First-principles data

Within DD-r²SCANH, B7 H36 P7 Si6 (#160) is found to have a bandgap difference (lowest direct − fundamental, DD-r2SCANH) of 0.01 eV.